Computed values

- scandium gallium oxide Sc₃GaO (space group Pm3̄m, no. 221), (111) surface plane: r²SCAN+rVV10 surface energy per unit area 1.57 J/m^2
- Zr₂ON₂ (space group C2/m, no. 12), In_Zr center: r2SCAN FWHM of the defect emission band at room temperature 0.58 eV, Huang-Rhys factor of the defect 12.3
- Zn₁₆S₁₅F (space group I4̄3m, no. 217): r2SCAN E_form -0.97 eV atom⁻¹
- AlB2-type ZrB₂(112̄0) surface: r²SCAN+rVV10 vacuum work function 4.10 eV [expt.: ZrB2 (P6/mmm): work function 3.67 eV (extrapolated to 0 K; increases linearly with temperature, thermionic emission)]
- yttrium gallium iodide YGaI (space group P3̄m1, no. 164): r²SCAN+rVV10 net magnetization 0.00 μ_B/atom
- YCu₂₆ intermetallic (space group Fm3̄m, no. 225): PBEsol bulk modulus K 153 GPa
- Y₂SbTe(001) surface (space group P4/mmm, no. 123): r²SCAN+rVV10 surface energy per unit area 0.67 J/m^2
- La₂AsSe(110) surface (space group P4/mmm, no. 123): r²SCAN+rVV10 surface energy per unit area 0.77 J/m^2
- Lu₂Ir₂Ga intermetallic (space group Immm, no. 71): r2SCAN calculated band-gap energy 0.00 eV
- Sc₂Au₂Sn intermetallic (space group P4/mbm, no. 127), (101) surface plane: r2SCAN surface energy per unit area 1.27 J/m^2
- yttrium gallium chloride YGaCl (space group P3̄m1, no. 164): r²SCAN+rVV10 E_form -1.64 eV atom⁻¹
- gallium nitride GaN: HSE06 calculated band-gap energy 3.16 eV [expt.: band gap 3.39 eV (300 K)]
- ZrCu₂Zn intermetallic (space group Fm3̄m, no. 225): r²SCAN+rVV10 net magnetization 0.00 μ_B/atom
- calcium cobalt sulfide Ca₁₅CoS₁₆ (space group I4/mmm, no. 139): r2SCAN crystallographic density Dx 2.69 g cm⁻³, decomposition energy ΔEd (compound minus competing phases) 46 meV per atom, cohesive energy Ec 4.89 eV atom⁻¹
- Au2HfAl (space group Fm-3m), (311) surface: r²SCAN+rVV10 vacuum work function 4.20 eV
- sodium lutetium copper sulfide Na₇Lu₈CuS₁₆ (space group Cm, no. 8): HSE06 crystallographic density Dx 5.10 g cm⁻³, decomposition energy ΔEd (compound minus competing phases) 12 meV per atom